DFT results

| Crystal | Case | Method | Remark | Result |
|---|---|---|---|---|
| a free-standing (111) film of 2 cation layers cut from polar orthorhombic (Pca21) HfO2 | polar axis c, with 4 H2O taken up on each face and 1 × (H⁺ taken off on the positive face and H⁺ added on the negative face) per 45 Å² cell | r2SCAN+rVV10 | not checked against measurements | mean bond length of OH bound to 2 cations (at the polarization's negative face) 2.19 Å; mean Bader charge of OH bound to 2 cations (at the polarization's negative face) -0.69 e; mean Bader charge of H2O bound to no cations (at the polarization's negative face) -0.01 e; mean bond length of H2O bound to 1 cation (at the polarization's negative face) 2.37 Å; mean Bader charge of H2O bound to 1 cation (at the polarization's negative face) 0.00 e |
| substrate-free Hf0.5Zr0.5O2 film 6 cation layers thick, cut parallel to the (100) plane of the monoclinic P21/c crystal | alternating planes of hafnium and zirconium, uptake of 2 H2O per 27 Å² cell on each face | r2SCAN+rVV10 | not checked against measurements | mean bond length of OH bound to 2 cations (at the surface) 2.12 Å; mean Bader charge of OH bound to 2 cations (at the surface) -0.67 e; mean bond length of H2O bound to 1 cation (at the surface) 2.21 Å; mean Bader charge of H2O bound to 1 cation (at the surface) -0.01 e |
| unsupported (111) nanosheet comprising 4 cationic layers of orthorhombic Pca21-ZrO2 | polar c axis, 46 Å² surface cell with 4 H2O adsorbed per face and 1 H⁺ moved from the P+ face to the P− face | r2SCAN+rVV10 | not checked against measurements | mean bond length of OH bound to 2 cations (at the polarization's positive face) 2.28 Å; mean Bader charge of OH bound to 2 cations (at the polarization's positive face) -0.71 e; mean bond length of OH bound to 3 cations (at the polarization's positive face) 2.29 Å; mean Bader charge of OH bound to 3 cations (at the polarization's positive face) -0.69 e; mean bond length of H2O bound to 1 cation (at the polarization's positive face) 2.36 Å; mean Bader charge of H2O bound to 1 cation (at the polarization's positive face) 0.01 e |
| a free-standing (001) film of 6 cation layers cut from brookite (Pbca) TiO2 | indexed on a 9.2 × 5.4 × 5.1 Å cell, with 5 H2O taken up on each face per 50 Å² cell | r2SCAN+rVV10 | not checked against measurements; some molecules are loosely bound and turn easily; sensitive to the arrangement of H | mean bond length of OH bound to 2 cations (at the face with the lower vacuum level) 2.07 Å; mean Bader charge of OH bound to 2 cations (at the face with the lower vacuum level) -0.62 e; mean Bader charge of H2O bound to no cations (at the face with the lower vacuum level) 0.00 e; mean bond length of H2O bound to 1 cation (at the face with the lower vacuum level) 2.18 Å; mean Bader charge of H2O bound to 1 cation (at the face with the lower vacuum level) 0.02 e |
| substrate-free (010) film of beta-Ga2O3 (C2/m) made up of 10 cationic layers | H2O adsorbed on both surfaces at 2 per 69 Å² each, indexed to lattice parameters 12.2, 3.0 and 5.8 Å | r2SCAN+rVV10 | not checked against measurements | mean bond length of OH bound to 2 cations (at the surface) 1.91 Å; mean Bader charge of OH bound to 2 cations (at the surface) -0.62 e; mean bond length of H2O bound to 1 cation (at the surface) 2.00 Å; mean Bader charge of H2O bound to 1 cation (at the surface) 0.05 e |